We ran GFN1-xTB (tight binding) on Sn on the Ni site (Sn_{Ni}) in Ti3NiS6 (P-31c, no. 163) (1 out of 4) and found that its DOS near EF (about ±0.4 eV) is 2.030 states/eV per atom.
We ran HSE06 on Sb on the P site (Sb_{P}) in LiHAlPO5 (P-1, no. 2) (1 out of 4) and found that its substitution energy E_sub is 5.71 eV.
We ran HSE06 on S on the N site (S_{N}) in SrTaNO2 (I4cm, no. 108) (1 out of 8) and found that its substitution energy E_sub is 0.59 eV.
We ran PBEsol on a Gd2OS2(010) slab (P21/c, no. 14) (10.4 Å thick) and found that its magnetization M is 2.80 μ_B/atom.
When Fe2GaSi (P4/mmm, no. 123) is calculated with r2SCAN (remark: doubtful), the spin polarization near the Fermi level is -17.78 %.
When LaPdGe2 (Cmcm, no. 63) is calculated with HISS, the DOS near EF (about ±0.2 eV) is 0.293 states/eV per atom.
We ran MS-PBEl on Ca on the Y site (Ca_{Y}) in Y2WO6 (P42/mnm, no. 136) (1 out of 8) (remark: doubtful: it includes the strain energy of another functional's geometry) and found that its substitution energy E_sub is 3.67 eV.
When Ag on the Zn site (Ag_{Zn}) (site 2 of 3) in Sr2AuZn4Sn3 (C222, no. 21) (1 out of 12) is calculated with PET-OMat-S (machine-learned potential), the substitution energy E_sub is -0.04 eV.
We ran HSE06 on a neutral Pt-on-Cu antisite (Pt_{Cu}) (site 2 of 3) in Pt6AuCu5 (Immm, no. 71) (supercell of 36 atoms) and found that its DOS near EF (about ±0.4 eV) is 0.537 states/eV per atom.
We ran WC on a neutral Sb vacancy (V_{Sb}) (site 3 of 4) in In3Al3P2Sb4 (P1, no. 1) (24-atom simulation cell, with respect to the elemental phases) (remark: doubtful: it includes the strain energy of another functional's geometry) and found that its formation enthalpy is 1.81 eV.
We ran HSE06 on a neutral Zn vacancy (V_{Zn}) (site 3 of 4) in MgZn7O8 (C2, no. 5) (supercell of 32 atoms) and found that its calculated largest eigenvalue gap in the neighborhood of the Fermi level is 1.892 eV, its calculated E_gap (HOMO-LUMO) is 0.251 eV, its M_tot per cell is 2 μ_B and its largest single-site spin moment (m_max) is 0.591 μ_B.
We ran HSEsol on a Ca5Zn4Ge(110) slab (P4/mmm, no. 123) (5.1 Å thick) (remark: doubtful: it includes the strain energy of another functional's geometry) and found that its surface formation energy is 0.67 J/m2.
We ran r²SCAN+SOC on ZrTiTa3Si4 (P21, no. 4) (remark: doubtful: it includes the strain energy of another functional's geometry) and found that its formation enthalpy is -0.78 eV per atom.
We ran SevenNet-l3i5 (machine-learned potential) on a CaCl2-type PtO2(100) slab (8.9 Å thick) and found that its surface formation energy is 1.31 J/m2.
We ran PBEsol+DMFT on Sb substituting for Cu in T′-La2CuO4 (I4/mmm) (1 in 5) and found that its maximum dynamically screened moment of a d shell in the paramagnetic state is 0.044 μ_B and its maximum equal-time d-shell moment is 0.503 μ_B.
When Hf3Zr3FeSe2 (P31m, no. 157) is calculated with PET-OMat-S (machine-learned potential), the formation enthalpy is -0.59 eV per atom.
When Ge on the C site (Ge_{C}) in rocksalt TiC (Fm-3m, no. 225) (1 out of 27) is calculated with r2SCAN, the unit-cell parameter a is 4.361 Å, the average bond length at the dopant site (6 nearest neighbors) is 2.356 Å and the ΔV/V (per-atom volumes) is 2.316 %.
When a Ti4InGeN2(11-20) slab (P-6m2, no. 187) (4.5 Å thick) is calculated with HSE06, the calculated E_gap is 0.00 eV.
We ran r²SCAN+rVV10 on a neutral Se vacancy (V_{Se}) in Cs2Mn3Se4 (Ibam, no. 72) (supercell of 36 atoms) (remark: not the ground state) and found that its M_tot per cell is 60 μ_B and its largest single-site spin moment (m_max) is 4.561 μ_B.
We ran N12 on the (11-20) surface of LaRuSbO6 (P312) (7.9 Å film) (remark: doubtful: it includes the strain energy of another functional's geometry) and found that its surface formation energy is 1.14 J/m2.
When YGa5Al (P4/mmm, no. 123) is calculated with r2SCAN (remark: doubtful: the k-mesh, or the interpolation on it, may be too coarse), the unit-cell parameter a is 4.519 Å and the c-axis lattice parameter is 6.653 Å.
We ran r2SCAN on a Hf2Sn(001) slab (I4/mmm, no. 139) (4.8 Å thick) and found that its avg. NN distance rNN is 2.857 Å, its vertical distance between the film's topmost and bottommost nuclei is 2.813 Å and its shortest interatomic contact is 2.813 Å.
When Sb on the Se site (Sb_{Se}) in NaSe (P63/mmc, no. 194) (1 out of 16) is calculated with r2SCAN, the unit-cell parameter a is 4.678 Å, the c-axis lattice parameter is 10.85 Å, the average distance from the dopant site to its nearest neighbor is 2.619 Å and the ΔV/V (per-atom volumes) is 1.669 %.
When Pd3Te (I-4) is calculated with WC, the DOS near EF (about ±0.4 eV) is 0.445 states/eV per atom.
We ran PBEsol on Te on the Cl site (Te_{Cl}) (site 2 of 3) in Hg3HfS2Cl6 (P21/c, no. 14) (1 out of 24) and found that its unit-cell parameter a is 6.875 Å, its cell parameter along the b axis is 7.541 Å, its c-axis lattice parameter is 12.90 Å and its ΔV/V (per-atom volumes) is 0.866 %.
When the (100) surface of TlFeS2 (C2/m) (5.0 Å film) is calculated with MACE-MPA-0 (machine-learned potential), the surface formation energy is 0.10 J/m2.
We ran optB86b-vdW on a RuNi2Cu2(11-20) slab (R-3m, no. 166) (8.9 Å thick) and found that its DOS near EF (about ±0.2 eV) is 1.152 states/eV per atom.
When the (11-20) surface of Sr2Ag2PBi (P3m1) (9.3 Å film) is calculated with PET-OMAD-S (machine-learned potential), the surface formation energy is 0.56 J/m2.
When a CaAg2Ga2(100) slab (P4/nmm, no. 129) (8.6 Å thick) is calculated with GAM, the work function φ is 3.72 eV.
When a neutral Al vacancy (site 3 of 3) in Cu2GaAl3 (P-4m2) (48-atom cell) is calculated with LDA, the DOS near EF (about ±0.4 eV) is 0.334 states/eV per atom.
We ran PBEsol on an Yb3AuIn3Ge2(10-10) slab (P-62m, no. 189) (12.6 Å thick) and found that its surface formation energy is 0.94 J/m2.
We ran HSE06 on LuSc5IrO12 (P1) and found that its magnetization M is 0.16 μ_B/atom.